Relaxed structures from a DFT study of Fe on B's site at the B core of the 30° Shockley partial in BAs (F-43m)

They can include metastable forms and reference structures, such as a clean host or a free molecule. Learned potentials proposed many of the starting structures, and made any amorphous part.

The defect in the perfect supercell (As288B287Fe, charge +1, net moment 2 μB), relaxed in r2SCAN:
576
Lattice="17.5808 -16.5754 0 17.5808 16.5754 0 0 0 13.5337" pbc="T T T"
As 17.581 -14.501 0
B 19.535 -13.812 0
As 13.675 -11.737 0
As 19.533 -11.74 0.001
B 21.488 -11.051 0.001
B 15.629 -11.048 0
As 9.768 -8.976 0
As 15.628 -8.977 0
As 21.484 -8.978 0.002
B 11.721 -8.287 0
B 17.582 -8.286 0
B 23.44 -8.284 0.007
As 11.721 -6.215 0
As 17.582 -6.215 0
As 23.439 -6.212 0
B 7.814 -5.525 0
B 13.675 -5.526 0
B 19.535 -5.523 0
B 25.401 -5.508 0.009
As 7.814 -3.454 0
As 13.675 -3.454 0
As 19.535 -3.451 0
As 25.4 -3.435 0.001
B 3.907 -2.763 0
B 9.767 -2.765 0
B 15.628 -2.764 0
B 21.488 -2.76 0
As 3.906 -0.692 0
As 9.767 -0.694 0
As 15.629 -0.693 0
As 21.488 -0.688 0
As 27.346 -0.675 0.001
As 33.208 -0.685 -0.001
B 0 0.002 0
B 5.86 -0.004 0
B 11.721 -0.005 -0.001
B 17.581 -0.001 0
B 23.441 0.004 0
B 29.301 0.005 -0.001
As 5.857 2.067 0
As 11.721 2.066 0
As 17.582 2.071 0
As 23.441 2.076 0
As 29.302 2.078 0
B 7.812 2.751 0.001
B 13.675 2.753 0
B 19.535 2.764 0
B 25.394 2.767 0
B 31.256 2.766 0
As 7.806 4.821 0.002
As 13.679 4.824 0.003
As 19.536 4.835 0
As 25.395 4.839 0
B 15.63 5.524 -0.001
B 21.488 5.527 0
B 27.348 5.527 0
As 9.755 7.56 0.043
As 15.637 7.596 0.004
As 21.489 7.599 0
B 11.751 8.24 0.039
B 17.587 8.291 0.001
B 23.442 8.289 0
As 11.744 10.351 0.042
As 17.583 10.362 0
As 23.441 10.361 0
B 19.536 11.052 0
As 19.534 13.124 0
B 15.626 13.817 0
B 16.605 -13.811 1.692
As 16.604 -11.739 1.692
As 22.462 -11.743 1.693
B 12.698 -11.048 1.692
B 18.558 -11.049 1.692
As 12.698 -8.976 1.692
As 18.557 -8.977 1.692
As 24.411 -8.98 1.697
B 8.791 -8.287 1.692
B 14.652 -8.287 1.692
B 20.51 -8.285 1.694
B 26.362 -8.276 1.704
As 8.791 -6.215 1.692
As 14.652 -6.215 1.691
As 20.511 -6.214 1.691
As 26.368 -6.207 1.694
B 10.744 -5.526 1.692
B 16.605 -5.525 1.691
B 22.464 -5.52 1.694
B 28.313 -5.513 1.688
As 4.883 -3.453 1.692
As 10.744 -3.455 1.691
As 16.605 -3.454 1.691
As 22.465 -3.448 1.692
As 28.321 -3.438 1.685
B 6.837 -2.764 1.692
B 12.698 -2.765 1.691
B 18.558 -2.762 1.691
B 24.417 -2.755 1.692
B 30.277 -2.759 1.69
As 0.976 -0.689 1.692
As 6.836 -0.693 1.692
As 12.698 -0.694 1.691
As 18.558 -0.69 1.691
As 24.418 -0.683 1.692
As 30.278 -0.685 1.691
B 2.93 0 1.692
B 8.79 -0.005 1.692
B 14.651 -0.004 1.691
B 20.511 0.002 1.691
B 26.369 0.011 1.694
B 32.231 0.003 1.692
As 2.929 2.071 1.692
As 8.789 2.065 1.693
As 14.653 2.067 1.692
As 20.512 2.074 1.691
As 26.37 2.081 1.693
As 32.232 2.075 1.692
B 4.883 2.761 1.692
B 10.743 2.752 1.692
B 16.605 2.761 1.691
B 22.464 2.765 1.692
B 28.325 2.767 1.692
As 10.745 4.823 1.697
As 16.607 4.833 1.692
As 22.465 4.837 1.691
As 28.325 4.838 1.692
B 6.836 5.523 1.694
B 12.699 5.508 1.695
B 18.559 5.526 1.692
B 24.418 5.528 1.692
As 12.712 7.576 1.726
As 18.56 7.598 1.693
As 24.418 7.599 1.692
B 14.655 8.291 1.69
B 20.513 8.29 1.692
As 14.65 10.362 1.694
As 20.511 10.361 1.692
B 16.605 11.054 1.69
B 22.465 11.051 1.692
As 16.603 13.126 1.691
B 18.558 13.814 1.691
As 17.58 -14.502 3.383
B 19.534 -13.812 3.384
As 13.674 -11.739 3.383
As 19.533 -11.741 3.384
B 15.628 -11.049 3.383
B 21.487 -11.05 3.384
As 9.768 -8.976 3.383
As 15.628 -8.977 3.383
As 21.485 -8.978 3.385
B 11.722 -8.287 3.383
B 17.581 -8.286 3.384
B 23.438 -8.285 3.387
As 11.721 -6.215 3.383
As 17.581 -6.215 3.383
As 23.439 -6.213 3.384
B 7.814 -5.525 3.383
B 13.675 -5.526 3.383
B 19.534 -5.523 3.384
B 25.391 -5.519 3.385
As 7.814 -3.454 3.383
As 13.675 -3.454 3.383
As 19.535 -3.451 3.383
As 25.394 -3.446 3.382
As 31.254 -3.447 3.383
B 3.907 -2.762 3.383
B 9.767 -2.765 3.383
B 15.628 -2.764 3.383
B 21.487 -2.76 3.383
B 27.348 -2.757 3.382
As 3.906 -0.691 3.383
As 9.767 -0.694 3.384
As 15.629 -0.693 3.383
As 21.488 -0.688 3.383
As 27.347 -0.684 3.383
As 33.208 -0.688 3.383
B 0 0.001 3.383
B 5.86 -0.002 3.383
B 11.721 -0.005 3.383
B 17.581 -0.001 3.383
B 23.44 0.005 3.384
B 29.301 0.004 3.383
As 5.859 2.07 3.384
As 11.721 2.066 3.384
As 17.582 2.071 3.383
As 23.441 2.076 3.383
As 29.302 2.076 3.383
B 7.813 2.759 3.384
B 13.675 2.755 3.384
B 19.535 2.764 3.383
B 25.393 2.769 3.384
B 31.255 2.765 3.383
As 7.812 4.831 3.385
As 13.678 4.826 3.389
As 19.536 4.835 3.383
As 25.394 4.839 3.384
B 9.765 5.523 3.383
B 15.628 5.524 3.383
B 21.488 5.527 3.383
B 27.348 5.528 3.383
As 9.765 7.596 3.389
As 15.63 7.597 3.387
As 21.489 7.599 3.383
B 11.715 8.292 3.391
B 17.582 8.291 3.383
B 23.441 8.29 3.383
As 11.722 10.363 3.386
As 17.579 10.361 3.384
As 23.441 10.361 3.383
B 13.672 11.055 3.382
B 19.534 11.053 3.383
As 19.534 13.124 3.383
B 15.627 13.815 3.383
B 16.604 -13.811 5.075
As 16.604 -11.74 5.075
As 22.463 -11.742 5.075
B 12.698 -11.048 5.075
B 18.558 -11.049 5.075
As 12.698 -8.977 5.075
As 18.556 -8.977 5.075
As 24.415 -8.978 5.076
B 8.791 -8.286 5.075
B 14.652 -8.287 5.075
B 20.509 -8.286 5.075
B 26.366 -8.283 5.073
As 8.791 -6.215 5.075
As 14.652 -6.216 5.075
As 20.51 -6.214 5.075
As 26.369 -6.211 5.074
B 10.745 -5.526 5.075
B 16.605 -5.525 5.075
B 22.462 -5.521 5.075
B 28.32 -5.519 5.077
As 4.883 -3.453 5.075
As 10.744 -3.455 5.075
As 16.605 -3.454 5.075
As 22.464 -3.449 5.075
As 28.323 -3.446 5.076
B 6.837 -2.764 5.075
B 12.698 -2.765 5.075
B 18.558 -2.762 5.075
B 24.417 -2.758 5.074
B 30.277 -2.759 5.075
As 0.976 -0.689 5.075
As 6.837 -0.692 5.075
As 12.698 -0.694 5.074
As 18.558 -0.69 5.075
As 24.417 -0.685 5.074
As 30.278 -0.686 5.075
B 2.93 0 5.075
B 8.79 -0.003 5.075
B 14.652 -0.005 5.074
B 20.511 0.002 5.075
B 26.37 0.006 5.074
B 32.231 0.002 5.075
As 2.929 2.072 5.075
As 8.79 2.068 5.075
As 14.654 2.065 5.074
As 20.512 2.074 5.075
As 26.371 2.077 5.074
As 32.231 2.074 5.075
B 4.883 2.762 5.075
B 10.743 2.758 5.074
B 16.605 2.761 5.074
B 22.464 2.766 5.075
B 28.325 2.766 5.075
As 10.743 4.83 5.075
As 16.607 4.833 5.075
As 22.465 4.837 5.075
As 28.325 4.838 5.075
B 6.835 5.525 5.075
B 12.696 5.522 5.075
B 18.559 5.526 5.075
B 24.417 5.529 5.075
As 12.7 7.596 5.082
As 18.558 7.598 5.075
As 24.418 7.6 5.075
B 14.65 8.291 5.076
B 20.511 8.29 5.075
As 14.65 10.363 5.077
As 20.51 10.361 5.075
B 16.603 11.053 5.076
B 22.464 11.051 5.075
As 16.603 13.125 5.075
B 18.557 13.814 5.075
As 17.581 -14.502 6.767
B 19.534 -13.812 6.767
As 13.675 -11.738 6.766
As 19.534 -11.741 6.767
B 15.628 -11.048 6.767
B 21.487 -11.05 6.766
As 9.768 -8.976 6.766
As 15.628 -8.977 6.767
As 21.484 -8.978 6.766
B 11.722 -8.287 6.767
B 17.582 -8.286 6.767
B 23.434 -8.284 6.764
As 11.721 -6.215 6.767
As 17.582 -6.215 6.767
As 23.439 -6.212 6.765
B 7.814 -5.525 6.766
B 13.675 -5.526 6.767
B 19.535 -5.523 6.767
B 25.39 -5.517 6.763
As 7.814 -3.454 6.766
As 13.675 -3.455 6.766
As 19.535 -3.452 6.767
As 25.394 -3.445 6.766
As 31.254 -3.447 6.768
B 3.907 -2.762 6.767
B 9.767 -2.765 6.766
B 15.628 -2.764 6.766
B 21.487 -2.76 6.767
B 27.347 -2.755 6.767
As 3.906 -0.691 6.766
As 9.767 -0.694 6.766
As 15.629 -0.694 6.766
As 21.488 -0.688 6.766
As 27.347 -0.682 6.766
As 33.208 -0.688 6.767
B 0 0.002 6.767
B 5.86 -0.001 6.766
B 11.721 -0.005 6.766
B 17.581 -0.001 6.766
B 23.44 0.004 6.766
B 29.301 0.004 6.767
As 5.859 2.07 6.766
As 11.722 2.066 6.764
As 17.582 2.071 6.766
As 23.441 2.076 6.766
As 29.302 2.076 6.766
B 7.813 2.76 6.766
B 13.676 2.753 6.764
B 19.535 2.764 6.766
B 25.393 2.769 6.765
B 31.255 2.766 6.767
As 7.812 4.831 6.765
As 13.679 4.824 6.761
As 19.536 4.835 6.766
As 25.394 4.84 6.766
B 9.764 5.523 6.765
B 15.628 5.524 6.766
B 21.488 5.527 6.766
B 27.348 5.528 6.766
As 9.765 7.596 6.758
As 15.63 7.597 6.766
As 21.488 7.599 6.766
B 11.716 8.29 6.774
B 17.582 8.29 6.767
B 23.441 8.29 6.766
As 11.721 10.362 6.77
As 17.58 10.361 6.767
As 23.441 10.361 6.766
B 13.671 11.055 6.77
B 19.534 11.052 6.767
As 19.534 13.124 6.767
B 15.627 13.815 6.767
B 26.354 -8.274 8.431
As 12.713 7.569 8.447
B 16.605 -13.81 8.458
As 16.605 -11.739 8.458
As 22.463 -11.742 8.458
B 12.698 -11.048 8.458
B 18.558 -11.049 8.458
As 12.698 -8.976 8.458
As 18.558 -8.977 8.46
As 24.408 -8.978 8.453
B 8.791 -8.287 8.458
B 14.652 -8.287 8.459
B 20.513 -8.285 8.459
As 8.791 -6.215 8.458
As 14.652 -6.215 8.459
As 20.512 -6.214 8.46
As 26.366 -6.206 8.451
B 10.744 -5.526 8.458
B 16.605 -5.525 8.459
B 22.466 -5.521 8.457
B 28.31 -5.509 8.463
As 4.883 -3.453 8.458
As 10.744 -3.455 8.458
As 16.605 -3.453 8.458
As 22.465 -3.449 8.459
As 28.32 -3.436 8.465
B 6.837 -2.764 8.458
B 12.698 -2.765 8.458
B 18.558 -2.762 8.458
B 24.417 -2.755 8.459
B 30.276 -2.758 8.46
As 0.976 -0.689 8.458
As 6.836 -0.693 8.458
As 12.698 -0.694 8.457
As 18.558 -0.69 8.458
As 24.418 -0.683 8.457
As 30.278 -0.685 8.459
B 2.93 0 8.458
B 8.79 -0.005 8.458
B 14.652 -0.005 8.457
B 20.511 0.002 8.458
B 26.369 0.012 8.455
B 32.232 0.004 8.459
As 2.929 2.072 8.458
As 8.789 2.066 8.457
As 14.654 2.066 8.456
As 20.512 2.074 8.458
As 26.37 2.082 8.456
As 32.232 2.075 8.458
B 4.883 2.761 8.458
B 10.743 2.752 8.456
B 16.605 2.761 8.458
B 22.464 2.765 8.458
B 28.325 2.767 8.457
As 10.746 4.822 8.45
As 16.607 4.833 8.457
As 22.465 4.837 8.458
As 28.325 4.839 8.458
B 6.835 5.524 8.456
B 12.702 5.504 8.452
B 18.559 5.526 8.458
B 24.418 5.528 8.458
As 18.561 7.598 8.458
As 24.418 7.599 8.458
B 14.654 8.289 8.462
B 20.513 8.29 8.458
As 14.65 10.362 8.459
As 20.512 10.361 8.458
B 16.605 11.054 8.46
B 22.465 11.051 8.458
As 16.603 13.126 8.459
B 18.558 13.814 8.459
B 19.535 -13.812 10.15
As 13.675 -11.737 10.15
B 25.404 -5.51 10.141
As 7.814 -3.454 10.15
As 13.675 -3.454 10.15
As 25.401 -3.436 10.149
B 9.767 -2.766 10.15
As 3.906 -0.691 10.15
As 9.767 -0.694 10.149
As 15.629 -0.693 10.15
As 27.346 -0.672 10.147
B 5.86 -0.003 10.15
B 11.721 -0.006 10.149
B 17.581 -0.001 10.15
B 23.441 0.004 10.15
As 5.858 2.068 10.149
As 11.722 2.065 10.148
As 17.582 2.071 10.15
As 23.441 2.076 10.15
As 29.302 2.079 10.149
B 7.812 2.754 10.149
B 13.676 2.751 10.149
B 19.535 2.764 10.15
B 25.394 2.767 10.149
B 31.256 2.767 10.15
As 7.807 4.825 10.148
As 13.681 4.82 10.144
As 19.536 4.835 10.15
As 25.394 4.839 10.15
B 9.767 5.498 10.147
B 21.488 5.527 10.15
B 27.348 5.527 10.15
As 9.732 7.567 10.097
As 15.638 7.595 10.147
B 11.732 8.275 10.113
B 17.587 8.29 10.15
As 11.751 10.353 10.101
As 17.581 -14.501 10.15
As 19.534 -11.74 10.15
B 21.489 -11.05 10.15
B 15.629 -11.048 10.15
As 9.768 -8.976 10.15
As 15.628 -8.976 10.15
As 21.488 -8.978 10.153
B 11.721 -8.287 10.15
B 17.582 -8.286 10.15
B 23.447 -8.284 10.151
As 11.721 -6.215 10.15
As 17.582 -6.215 10.15
As 23.442 -6.212 10.153
B 7.814 -5.525 10.15
B 13.675 -5.526 10.15
B 19.536 -5.523 10.15
As 19.535 -3.451 10.15
As 31.252 -3.437 10.157
B 3.907 -2.763 10.15
B 15.628 -2.764 10.15
B 21.488 -2.76 10.15
B 27.352 -2.743 10.16
As 21.488 -0.688 10.15
As 33.209 -0.684 10.151
B 0.001 0.003 10.15
B 29.301 0.006 10.15
B 15.631 5.523 10.15
As 21.489 7.599 10.15
B 23.442 8.289 10.15
As 17.583 10.362 10.15
As 23.441 10.361 10.15
B 13.679 11.066 10.162
B 19.536 11.052 10.15
As 19.534 13.124 10.15
B 15.627 13.819 10.15
B 16.607 -13.808 11.842
As 16.605 -11.737 11.842
As 22.457 -11.748 11.842
B 12.698 -11.048 11.842
B 18.56 -11.048 11.842
As 12.698 -8.976 11.842
As 18.558 -8.976 11.842
B 8.791 -8.287 11.842
B 14.652 -8.287 11.842
B 20.513 -8.285 11.843
B 26.333 -8.306 11.827
As 8.791 -6.215 11.842
As 14.652 -6.215 11.842
As 20.512 -6.213 11.842
As 26.316 -6.215 11.844
B 10.744 -5.526 11.842
B 16.605 -5.525 11.842
B 22.468 -5.52 11.842
As 4.883 -3.453 11.842
As 10.744 -3.455 11.842
As 16.605 -3.453 11.842
As 22.466 -3.448 11.842
As 28.319 -3.447 11.839
B 6.837 -2.764 11.842
B 12.698 -2.765 11.842
B 18.558 -2.762 11.842
B 24.419 -2.758 11.842
B 30.264 -2.749 11.841
As 0.976 -0.689 11.842
As 6.836 -0.693 11.842
As 12.698 -0.694 11.841
As 18.558 -0.69 11.842
As 24.418 -0.684 11.841
As 30.279 -0.676 11.842
B 2.93 -0.001 11.842
B 8.79 -0.006 11.841
B 14.652 -0.005 11.842
B 20.511 0.002 11.842
B 26.371 0.006 11.842
B 32.234 0.01 11.842
As 2.928 2.07 11.842
As 8.789 2.065 11.841
As 14.653 2.066 11.841
As 20.512 2.074 11.842
As 26.37 2.079 11.842
As 32.233 2.08 11.842
B 4.882 2.756 11.842
B 10.744 2.751 11.84
B 16.605 2.76 11.842
B 22.464 2.766 11.842
B 28.325 2.765 11.842
As 10.744 4.822 11.838
As 16.608 4.832 11.842
As 22.465 4.837 11.842
As 28.325 4.838 11.842
B 6.832 5.507 11.843
B 12.698 5.495 11.837
B 18.559 5.526 11.842
B 24.418 5.528 11.842
As 18.561 7.598 11.842
As 24.418 7.599 11.842
B 14.674 8.298 11.841
B 20.513 8.29 11.842
As 14.657 10.367 11.842
As 20.512 10.361 11.842
B 16.609 11.055 11.842
B 22.465 11.051 11.842
As 16.603 13.127 11.842
B 18.558 13.814 11.842
As 24.396 -9.001 11.852
As 12.75 7.561 11.858
Fe 10.746 9.176 11.868
As 31.249 -3.44 13.528
B 27.352 -2.747 13.523
B 9.766 5.494 13.529
B 13.676 11.059 13.522
